crystal; space group; theory; mean interatomic distance between vanadium and its 7 nearest neighbouring atoms [Å]; mean interatomic distance between iron and its 7 nearest neighbouring atoms [Å]
VFeMo6B8; Cm; PBEsol; 2.285; 2.258